- a Si vacancy with added H near the interface of HfSiO4 on Si(001), 3.1 Å into the Si from interface 1, the upper (001) face of Si against HfSiO4: TASK (remark: one site in one model; its depth differs with its charge; the same calculation in HSE06 missed its lab check) (+1/0) charge transition level above the Si VBM 0.12 eV